[MS1] CuHf2Bi3 (#115): density of states N(E) averaged over approximately EF ± 0.4 eV = 0.568 states/eV per atom
[HSE06+D3(BJ)] As2Te5 (C2/m): density of states N(E) averaged over approximately EF ± 0.4 eV = 0.111 states/eV per atom
[DFT (PBEsol)] Sr3Cu9Al2 (#12), Ni-on-Cu substitution (4-fold site), 1 of 18 replaced: density of states N(E) averaged over approximately EF ± 0.4 eV = 0.444 states/eV per atom
[DFT (PBEsol)] CsCu4Se3 (#123), neutral Se vacancy defect (4-fold site), 32-atom simulation cell: density of states N(E) averaged over approximately EF ± 0.4 eV = 0.398 states/eV per atom
[DFT (PBEsol)] Ba10Bi4O3 (#139), Si-on-Bi substitution (9-fold site), 1 of 8 replaced: density of states N(E) averaged over approximately EF ± 0.4 eV = 0.427 states/eV per atom
[r2SCAN+SOC] HfWC (#157), neutral C vacancy defect (site 2 of 2), 27-atom simulation cell: density of states N(E) averaged over approximately EF ± 0.4 eV = 0.487 states/eV per atom
[r2SCAN meta-GGA] Fe8Co2Pd4CuNi (#139): density of states N(E) averaged over approximately EF ± 0.4 eV = 0.719 states/eV per atom, spin polarization near EF = -63.58 %, maximum local spin moment = 2.984 μB
[DFT-LDA] ordered Sn0.125Ge0.75Si0.125 (#8), neutral Ge vacancy defect (site 10 of 12), 48-atom simulation cell: density of states N(E) averaged over approximately EF ± 0.4 eV = 0.137 states/eV per atom
[DFT-LDA] Sc4SnGeN (Cmcm): density of states N(E) averaged over approximately EF ± 0.4 eV = 0.654 states/eV per atom
[SCAN+rVV10] MgV2O4 (#141), Mn-on-vanadium substitution, 1 of 8 replaced (remark: not the ground state): density of states N(E) averaged over approximately EF ± 0.4 eV = 0.353 states/eV per atom, spin polarization near EF = 99.89 %, net μ_spin per cell = 18 μB, maximum local spin moment = 4.070 μB
[r2SCAN meta-GGA] Ca4RhPd3 (#123): density of states N(E) averaged over approximately EF ± 0.4 eV = 0.378 states/eV per atom
[DFT (PBEsol)] Ni3CuAl4 (#229), Cd-on-Al substitution, 1 of 16 replaced: density of states N(E) averaged over approximately EF ± 0.4 eV = 0.368 states/eV per atom